Task: estimate the rev-vdW-DF2 result for CH3OH* → CH2OH* + H* on Ir(100).
Answer: C-H distance in the transition state (breaking bond) 1.38 Å, magnitude of the transition state's imaginary frequency (rigid slab) 724 cm-1, net Bader charge on the adsorbate in the transition state 0.08 e and zero-point correction to the forward barrier -0.15 eV